We ran r2SCAN on an O atom (bonded to 2 In, 1 Ga and 1 Zn; 3.81 Å from the defect) at interstitial H (charge -1; as H on metal; nearest metals Zn at 1.6 Å, Ga at 1.8 Å, Ga at 2.7 Å, In at 3.1 Å and Ga at 3.3 Å) in amorphous InGaZnO4 (remark: not checked against measurements; a learned potential made the glass; usually not the lowest form at this charge; without the cell's charged background, about 0.2 eV higher per unit of positive charge; with the core hole its sign may differ) and found that its initial-state O 1s binding-energy shift (relative to its element's mean in the defect-free film) is -0.06 eV and its initial-state O 1s binding-energy shift (relative to the same atom without the defect) is -0.28 eV. We ran r2SCAN on an O atom (bonded to 2 In and 2 Zn; to 3 In and 1 Zn without the defect; 2.64 Å from the defect) at an O vacancy holding one H (charge +1; as H on metal; the missing O was bonded to 3 In and 1 Zn; nearest metals Zn at 1.7 Å, In at 2.2 Å, In at 2.5 Å, In at 2.6 Å and In at 3.4 Å) in amorphous In-Ga-Zn oxide (In:Ga:Zn = 3:1:2) (remark: not checked against measurements; a learned potential made the glass; includes a lasting rearrangement of the glass; without the cell's charged background, about 0.2 eV higher per unit of positive charge; with the core hole its sign may differ) and found that its initial-state O 1s binding-energy shift (relative to its element's mean in the defect-free film) is -0.40 eV and its initial-state O 1s binding-energy shift (relative to the same atom without the defect) is 0.16 eV. When an O atom (bonded to 1 Ga and 2 Zn; 3.56 Å from the defect) at interstitial H (charge -1; as a hydroxyl; nearest metals Ga at 2.4 Å, Zn at 2.5 Å, Zn at 2.6 Å, Zn at 2.7 Å and Ga at 2.9 Å) in In-Ga-Zn oxide (amorphous, 1:3:6 metal atomic ratio) is calculated with r2SCAN (remark: not checked against measurements; a learned potential made the glass; metals trap two of the electrons, and in HSE06 such forms are almost never as stable as charge +1; includes a lasting rearrangement of the glass; without the cell's charged background, about 0.2 eV higher per unit of positive charge; with the core hole its sign may differ), the initial-state O 1s binding-energy shift (relative to its element's mean in the defect-free film) is -0.71 eV and the initial-state O 1s binding-energy shift (relative to the same atom without the defect) is 0.01 eV. When an O atom (neighbours Ga at 1.92 Å (which has 5 O), Ga at 1.96 Å (3 O), Ga at 2.03 Å (5 O), Ga at 2.10 Å (5 O); 3.53 Å from the defect) at an O vacancy (charge 0; the missing O was bonded to 3 Ga; nearest metals Ga at 1.2 Å, Ga at 1.9 Å, Ga at 2.5 Å, Ga at 3.3 Å and Ga at 3.4 Å) in amorphous-phase Ga₂O₃ is calculated with r2SCAN (remark: not checked against measurements; a learned potential made the glass; includes a lasting rearrangement of the glass; with the core hole its sign may differ), the initial-state O 1s binding-energy shift (relative to its element's mean in the defect-free film) is 0.12 eV and the initial-state O 1s binding-energy shift (relative to the same atom without the defect) is 0.64 eV. We ran r2SCAN on an O atom (bonded to 1 Ga and 4 Zn; to 4 Zn without the defect; 3.57 Å from the defect) at interstitial H (charge -1; as H on metal; nearest metals Zn at 1.6 Å, Ga at 2.2 Å, Zn at 2.7 Å, Ga at 2.9 Å and In at 3.0 Å) in In-Ga-Zn oxide (amorphous, 1:3:2 metal atomic ratio) (remark: not checked against measurements; a learned potential made the glass; usually not the lowest form at this charge; without the cell's charged background, about 0.2 eV higher per unit of positive charge; with the core hole its sign may differ) and found that its initial-state O 1s binding-energy shift (relative to its element's mean in the defect-free film) is -0.57 eV and its initial-state O 1s binding-energy shift (relative to the same atom without the defect) is 0.09 eV. We ran r2SCAN on an O atom (bonded to 3 Ga; 2.72 Å from the defect) at an O vacancy (charge 0; the missing O was bonded to 3 Ga; nearest metals Ga at 1.4 Å, Ga at 1.5 Å, Ga at 2.1 Å, Ga at 3.2 Å and Ga at 3.3 Å) in amorphous Ga-Zn oxide (Ga:Zn = 5:1) (remark: not checked against measurements; a learned potential made the glass; with the core hole its sign may differ) and found that its initial-state O 1s binding-energy shift (relative to its element's mean in the defect-free film) is 0.39 eV and its initial-state O 1s binding-energy shift (relative to the same atom without the defect) is 0.38 eV. We ran r2SCAN on an O atom (of a hydroxyl; neighbours Ga at 1.93 Å (which has 4 O), Zn at 2.01 Å (5 O), In at 2.30 Å (6 O); H at 0.974 Å; 0.97 Å from the defect) at interstitial H (charge -1; as a hydroxyl; nearest metals Ga at 2.3 Å, Zn at 2.5 Å, In at 2.7 Å, In at 2.8 Å and Zn at 2.8 Å) in In-Ga-Zn oxide (amorphous, 2:1:1 metal atomic ratio) (remark: not checked against measurements; a learned potential made the glass; it may ionize in a larger cell; metals trap two of the electrons, and in HSE06 such forms are almost never as stable as charge +1; includes a lasting rearrangement of the glass; without the cell's charged background, about 0.2 eV higher per unit of positive charge; with the core hole its sign may differ) and found that its initial-state O 1s binding-energy shift (relative to its element's mean in the defect-free film) is 1.68 eV and its initial-state O 1s binding-energy shift (relative to the same atom without the defect) is 2.06 eV. We ran r2SCAN on an O atom (bonded to 1 In, 1 Ga and 1 Zn; 3.12 Å from the defect) at an O vacancy holding one H (charge +1; as H on metal; the missing O was bonded to 3 In and 1 Zn; nearest metals In at 2.1 Å, In at 2.3 Å, Zn at 2.3 Å, In at 2.4 Å and Zn at 3.2 Å) in amorphous In-Ga-Zn oxide (In:Ga:Zn = 4:2:3) (remark: not checked against measurements; a learned potential made the glass; without the cell's charged background, about 0.2 eV higher per unit of positive charge; with the core hole its sign may differ) and found that its initial-state O 1s binding-energy shift (relative to its element's mean in the defect-free film) is 0.33 eV and its initial-state O 1s binding-energy shift (relative to the same atom without the defect) is 0.22 eV.